Simulation summary

| crystal | symmetry | functional | formation energy [eV/atom] |
|---|---|---|---|
| KNaBaBi₃ReO₁₃ | P-3 | vdW-DF-cx | -1.5 |
| Cd₅(SH)S₄Cl | Pmn2₁ | HSE06+D3 | -0.7 |
| NaGaO₂ | R-3m | r2SCAN+rVV10 | -2.1 |
| Be₂AuAlTe₄ | I-42m | HSE06+D3 | -0.3 |